Formula; Space group; Functional; Remark; Energy relative to the Fd-3m order [meV/atom]
ScGaN2; Imma; PW91; doubtful: it includes the strain energy of another functional's geometry; 15.71